{"formula": "Ga₂S₂Se", "sg": "Cc, #9", "case": "(010) face, 6.6 Å thick", "xc": "PBEsol", "ionisation energy [eV]": 5.89}
{"formula": "ordered TlGaSe₀.₅Te₁.₅", "sg": "Cmcm, #63", "xc": "MACE-MPA-0 (machine-learned potential)", "cell volume per atom [Å³/atom]": 31.8}
{"formula": "PtNi₃Al₄", "sg": "R3, #146", "case": "Ga-on-Al substitution (GaAl) (next to 6 Al, 6 Ni and 1 Pt), with 25% gallium", "xc": "PBEsol", "remark": "doubtful", "average DOS within approximately ±0.4 eV of the Fermi level [states/eV per atom]": 0.268}
{"formula": "ordered InSb₀.₅As₀.₅", "sg": "P4̄m2, #115", "case": "(100) face, 11.4 Å thick", "xc": "optB88-vdW", "ionisation energy [eV]": 4.65}